amorphous Ta₀.₆₄Ca₀.₁₆Fe₀.₁₁Au₀.₀₉ / r2SCAN (remark: a learned potential made the glass; the alloy has partly unmixed) / constant-volume specific heat (harmonic approximation, 500 K): 0.169 kJ/(kg K) / constant-volume specific heat (harmonic approximation, 600 K): 0.170 kJ/(kg K)
amorphous Al49La34Ba17 oxide / r2SCAN+rVV10 (remark: a learned potential made the glass) / constant-volume specific heat (harmonic approximation, 100 K): 0.193 kJ/(kg K) / constant-volume specific heat (harmonic approximation, 150 K): 0.276 kJ/(kg K) / constant-volume specific heat (harmonic approximation, 200 K): 0.340 kJ/(kg K) / constant-volume specific heat (harmonic approximation, 250 K): 0.388 kJ/(kg K) / constant-volume specific heat (harmonic approximation, 300 K): 0.424 kJ/(kg K) / constant-volume specific heat (harmonic approximation, 400 K): 0.472 kJ/(kg K)
amorphous In₀.₄₆Ga₀.₂₈Zn₀.₂Zr₀.₀₆O₁.₄₃ / r2SCAN+rVV10 (remark: a learned potential made the glass) / constant-volume specific heat (harmonic approximation, 100 K): 0.188 kJ/(kg K) / constant-volume specific heat (harmonic approximation, 150 K): 0.272 kJ/(kg K) / constant-volume specific heat (harmonic approximation, 200 K): 0.336 kJ/(kg K) / constant-volume specific heat (harmonic approximation, 250 K): 0.383 kJ/(kg K) / constant-volume specific heat (harmonic approximation, 300 K): 0.416 kJ/(kg K) / constant-volume specific heat (harmonic approximation, 400 K): 0.459 kJ/(kg K)
amorphous La₀.₆₁Hf₀.₃₄Ta₀.₀₅O₁.₇₂ / r2SCAN+rVV10 (remark: a learned potential made the glass) / constant-volume specific heat (harmonic approximation, 100 K): 0.147 kJ/(kg K) / constant-volume specific heat (harmonic approximation, 150 K): 0.208 kJ/(kg K) / constant-volume specific heat (harmonic approximation, 200 K): 0.252 kJ/(kg K) / constant-volume specific heat (harmonic approximation, 250 K): 0.283 kJ/(kg K) / constant-volume specific heat (harmonic approximation, 300 K): 0.304 kJ/(kg K) / constant-volume specific heat (harmonic approximation, 400 K): 0.330 kJ/(kg K)
amorphous SiCNH (atomic ratio Si:C:N:H = 43:21:27:9, density 2.811 g/cm³) / r2SCAN+rVV10 (remark: a learned potential made the glass) / constant-volume specific heat (harmonic approximation, 500 K): 1.03 kJ/(kg K) / constant-volume specific heat (harmonic approximation, 600 K): 1.10 kJ/(kg K)
amorphous magnesium-copper (70 at.% Mg and 30 at.% Cu) / r2SCAN (remark: a learned potential made the glass) / constant-volume specific heat (harmonic approximation, 500 K): 0.673 kJ/(kg K) / constant-volume specific heat (harmonic approximation, 600 K): 0.679 kJ/(kg K)
amorphous As47Ge9Te44 / r2SCAN+rVV10 (remark: a learned potential made the glass) / constant-volume specific heat (harmonic approximation, 500 K): 0.251 kJ/(kg K) / constant-volume specific heat (harmonic approximation, 600 K): 0.252 kJ/(kg K)
amorphous SiH (atomic ratio Si:H = 69:31, density 1.891 g/cm³) / r2SCAN+rVV10 (remark: a learned potential made the glass) / constant-volume specific heat (harmonic approximation, 500 K): 1.02 kJ/(kg K) / constant-volume specific heat (harmonic approximation, 600 K): 1.07 kJ/(kg K)
amorphous Se₀.₄Te₀.₂₉Ge₀.₂₄As₀.₀₇ / r2SCAN+rVV10 (remark: a learned potential made the glass) / constant-volume specific heat (harmonic approximation, 500 K): 0.269 kJ/(kg K) / constant-volume specific heat (harmonic approximation, 600 K): 0.270 kJ/(kg K)
amorphous arsenic-tellurium-selenium (20 at.% As, 20 at.% Te and 60 at.% Se) / r2SCAN+rVV10 (remark: a learned potential made the glass) / constant-volume specific heat (harmonic approximation, 500 K): 0.280 kJ/(kg K) / constant-volume specific heat (harmonic approximation, 600 K): 0.281 kJ/(kg K)
amorphous As13Se41S31Te15 / r2SCAN+rVV10 (remark: a learned potential made the glass) / constant-volume specific heat (harmonic approximation, 500 K): 0.341 kJ/(kg K) / constant-volume specific heat (harmonic approximation, 600 K): 0.344 kJ/(kg K)
amorphous Co₀.₅₁Cr₀.₃₄B₀.₁₅ / r2SCAN (remark: a learned potential made the glass) / constant-volume specific heat (harmonic approximation, 100 K): 0.231 kJ/(kg K) / constant-volume specific heat (harmonic approximation, 150 K): 0.328 kJ/(kg K) / constant-volume specific heat (harmonic approximation, 200 K): 0.385 kJ/(kg K) / constant-volume specific heat (harmonic approximation, 250 K): 0.419 kJ/(kg K) / constant-volume specific heat (harmonic approximation, 300 K): 0.441 kJ/(kg K) / constant-volume specific heat (harmonic approximation, 400 K): 0.466 kJ/(kg K)
amorphous C58Si16N14H12 at 2.920 g/cm³ / r2SCAN+rVV10 (remark: a learned potential made the glass; the glass is under strong stress; the alloy has partly unmixed) / constant-volume specific heat (harmonic approximation, 100 K): 0.126 kJ/(kg K) / constant-volume specific heat (harmonic approximation, 150 K): 0.272 kJ/(kg K) / constant-volume specific heat (harmonic approximation, 200 K): 0.428 kJ/(kg K) / constant-volume specific heat (harmonic approximation, 250 K): 0.581 kJ/(kg K) / constant-volume specific heat (harmonic approximation, 300 K): 0.725 kJ/(kg K) / constant-volume specific heat (harmonic approximation, 400 K): 0.968 kJ/(kg K)
amorphous Hf57Ti24Al11Si8 oxide / r2SCAN+rVV10 (remark: a learned potential made the glass) / constant-volume specific heat (harmonic approximation, 100 K): 0.138 kJ/(kg K) / constant-volume specific heat (harmonic approximation, 150 K): 0.212 kJ/(kg K) / constant-volume specific heat (harmonic approximation, 200 K): 0.273 kJ/(kg K) / constant-volume specific heat (harmonic approximation, 250 K): 0.320 kJ/(kg K) / constant-volume specific heat (harmonic approximation, 300 K): 0.355 kJ/(kg K) / constant-volume specific heat (harmonic approximation, 400 K): 0.402 kJ/(kg K)
amorphous Ti₀.₈₈Y₀.₁₂Ox / r2SCAN+rVV10 (remark: a learned potential made the glass) / constant-volume specific heat (harmonic approximation, 500 K): 0.771 kJ/(kg K) / constant-volume specific heat (harmonic approximation, 600 K): 0.800 kJ/(kg K)
amorphous In56Mg24Si20 oxide / r2SCAN+rVV10 (remark: a learned potential made the glass) / constant-volume specific heat (harmonic approximation, 500 K): 0.547 kJ/(kg K) / constant-volume specific heat (harmonic approximation, 600 K): 0.567 kJ/(kg K)
amorphous Ta65Zr27Si8 oxide / r2SCAN+rVV10 (remark: a learned potential made the glass) / constant-volume specific heat (harmonic approximation, 500 K): 0.399 kJ/(kg K) / constant-volume specific heat (harmonic approximation, 600 K): 0.414 kJ/(kg K)
amorphous Ba₀.₃Si₀.₃Zr₀.₂₂La₀.₁₈O₁.₆₁ / r2SCAN+rVV10 (remark: a learned potential made the glass) / constant-volume specific heat (harmonic approximation, 500 K): 0.475 kJ/(kg K) / constant-volume specific heat (harmonic approximation, 600 K): 0.492 kJ/(kg K)
amorphous Nb₀.₄₇Ti₀.₃₈Si₀.₁₅O₂.₂₃ / r2SCAN+rVV10 (remark: a learned potential made the glass) / constant-volume specific heat (harmonic approximation, 100 K): 0.221 kJ/(kg K) / constant-volume specific heat (harmonic approximation, 150 K): 0.341 kJ/(kg K) / constant-volume specific heat (harmonic approximation, 200 K): 0.436 kJ/(kg K) / constant-volume specific heat (harmonic approximation, 250 K): 0.509 kJ/(kg K) / constant-volume specific heat (harmonic approximation, 300 K): 0.564 kJ/(kg K) / constant-volume specific heat (harmonic approximation, 400 K): 0.640 kJ/(kg K)
amorphous Ge50Si11Te39 / r2SCAN+rVV10 (remark: a learned potential made the glass) / constant-volume specific heat (harmonic approximation, 100 K): 0.193 kJ/(kg K) / constant-volume specific heat (harmonic approximation, 150 K): 0.229 kJ/(kg K) / constant-volume specific heat (harmonic approximation, 200 K): 0.248 kJ/(kg K) / constant-volume specific heat (harmonic approximation, 250 K): 0.258 kJ/(kg K) / constant-volume specific heat (harmonic approximation, 300 K): 0.264 kJ/(kg K) / constant-volume specific heat (harmonic approximation, 400 K): 0.270 kJ/(kg K)
amorphous Ta61Zr26N13 / r2SCAN (remark: a learned potential made the glass; some cells are partly ordered) / constant-volume specific heat (harmonic approximation, 100 K): 0.120 kJ/(kg K) / constant-volume specific heat (harmonic approximation, 150 K): 0.143 kJ/(kg K) / constant-volume specific heat (harmonic approximation, 200 K): 0.156 kJ/(kg K) / constant-volume specific heat (harmonic approximation, 250 K): 0.164 kJ/(kg K) / constant-volume specific heat (harmonic approximation, 300 K): 0.169 kJ/(kg K) / constant-volume specific heat (harmonic approximation, 400 K): 0.175 kJ/(kg K)
amorphous Fe₀.₆₂B₀.₂₉C₀.₀₉ / r2SCAN (remark: a learned potential made the glass) / constant-volume specific heat (harmonic approximation, 500 K): 0.587 kJ/(kg K) / constant-volume specific heat (harmonic approximation, 600 K): 0.603 kJ/(kg K)
amorphous Co₀.₅₆B₀.₃₁W₀.₁₃ / r2SCAN (remark: a learned potential made the glass) / constant-volume specific heat (harmonic approximation, 500 K): 0.382 kJ/(kg K) / constant-volume specific heat (harmonic approximation, 600 K): 0.391 kJ/(kg K)
amorphous Fe₀.₅₇P₀.₂W₀.₁₃Co₀.₁ / r2SCAN (remark: a learned potential made the glass) / constant-volume specific heat (harmonic approximation, 100 K): 0.198 kJ/(kg K) / constant-volume specific heat (harmonic approximation, 150 K): 0.265 kJ/(kg K) / constant-volume specific heat (harmonic approximation, 200 K): 0.301 kJ/(kg K) / constant-volume specific heat (harmonic approximation, 250 K): 0.322 kJ/(kg K) / constant-volume specific heat (harmonic approximation, 300 K): 0.335 kJ/(kg K) / constant-volume specific heat (harmonic approximation, 400 K): 0.348 kJ/(kg K)
amorphous Zr₀.₇₂Ta₀.₂₈O₂.₁₄ / r2SCAN+rVV10 (remark: a learned potential made the glass) / constant-volume specific heat (harmonic approximation, 500 K): 0.463 kJ/(kg K) / constant-volume specific heat (harmonic approximation, 600 K): 0.478 kJ/(kg K)
amorphous Si64B36 at 2.424 g/cm³ / r2SCAN+rVV10 (remark: a learned potential made the glass) / constant-volume specific heat (harmonic approximation, 100 K): 0.283 kJ/(kg K) / constant-volume specific heat (harmonic approximation, 150 K): 0.468 kJ/(kg K) / constant-volume specific heat (harmonic approximation, 200 K): 0.617 kJ/(kg K) / constant-volume specific heat (harmonic approximation, 250 K): 0.731 kJ/(kg K) / constant-volume specific heat (harmonic approximation, 300 K): 0.816 kJ/(kg K) / constant-volume specific heat (harmonic approximation, 400 K): 0.927 kJ/(kg K)
amorphous Zr41Hf37Ge22 oxide / r2SCAN+rVV10 (remark: a learned potential made the glass) / constant-volume specific heat (harmonic approximation, 500 K): 0.438 kJ/(kg K) / constant-volume specific heat (harmonic approximation, 600 K): 0.453 kJ/(kg K)
amorphous Nb72Ta28 oxide / r2SCAN+rVV10 (remark: a learned potential made the glass; the cells have voids) / constant-volume specific heat (harmonic approximation, 500 K): 0.487 kJ/(kg K) / constant-volume specific heat (harmonic approximation, 600 K): 0.505 kJ/(kg K)
amorphous Hf₀.₇₈Al₀.₂₂Ox / r2SCAN+rVV10 (remark: a learned potential made the glass) / constant-volume specific heat (harmonic approximation, 100 K): 0.120 kJ/(kg K) / constant-volume specific heat (harmonic approximation, 150 K): 0.183 kJ/(kg K) / constant-volume specific heat (harmonic approximation, 200 K): 0.234 kJ/(kg K) / constant-volume specific heat (harmonic approximation, 250 K): 0.274 kJ/(kg K) / constant-volume specific heat (harmonic approximation, 300 K): 0.303 kJ/(kg K) / constant-volume specific heat (harmonic approximation, 400 K): 0.341 kJ/(kg K)
amorphous In₀.₇Hf₀.₃O₁.₆₅ / r2SCAN+rVV10 (remark: a learned potential made the glass) / constant-volume specific heat (harmonic approximation, 500 K): 0.375 kJ/(kg K) / constant-volume specific heat (harmonic approximation, 600 K): 0.385 kJ/(kg K)
amorphous BNH (atomic ratio B:N:H = 63:7:30, density 1.746 g/cm³) / r2SCAN+rVV10 (remark: a learned potential made the glass) / constant-volume specific heat (harmonic approximation, 100 K): 0.207 kJ/(kg K) / constant-volume specific heat (harmonic approximation, 150 K): 0.427 kJ/(kg K) / constant-volume specific heat (harmonic approximation, 200 K): 0.693 kJ/(kg K) / constant-volume specific heat (harmonic approximation, 250 K): 0.969 kJ/(kg K) / constant-volume specific heat (harmonic approximation, 300 K): 1.23 kJ/(kg K) / constant-volume specific heat (harmonic approximation, 400 K): 1.64 kJ/(kg K)
an amorphous solid of 43.1% SiO2, 56.9% PbO by moles / r2SCAN+rVV10 (remark: a learned potential made the glass) / constant-volume specific heat (harmonic approximation, 500 K): 0.343 kJ/(kg K) / constant-volume specific heat (harmonic approximation, 600 K): 0.357 kJ/(kg K)